Simulation summary

Task: estimate the r2SCAN+rVV10 result for one H2O molecule in densified amorphous SiO2 (at one cell's lowest site, centred 2.16 Å from the nearest atom of the undisturbed glass, closest contact H to O 1.71 Å, at rest) (remark: the glass is a bond-switching model).
Answer: 7th highest harmonic frequency of the guest (host atoms fixed) 460 cm⁻¹, 8th highest harmonic frequency of the guest (host atoms fixed) 300 cm⁻¹ and 9th highest harmonic frequency of the guest (host atoms fixed) 250 cm⁻¹